First-principles data

formula & space group & functional & mean Bader basin volume (Mn) [Å³] & mean Bader basin volume (Pt) [Å³] \\
\hline
MnPt5 & Cmmm & DFT (r2SCAN) & 9.4 & 16.2 \\